At the HSE06 level, Cl(i) in cristobalite-like germanium(IV) selenide in I-42d, No. 122 (remark: this charge state isn't settled) shows a minimum Cl–Ge interatomic distance in charge state -3 of 2.33 Å.